Computed values

We ran PBE+D3(BJ) on trigonal ordered NbS0.75Se1.25 (space group P3m1, #156) ((0001) plane strained biaxially by +1.5%) (remark: doubtful: the average over energy may be far from the value at the Fermi level itself, and can even change the other way) and found that its density of states within about 0.4 eV of the Fermi level is 0.721 states/eV per atom.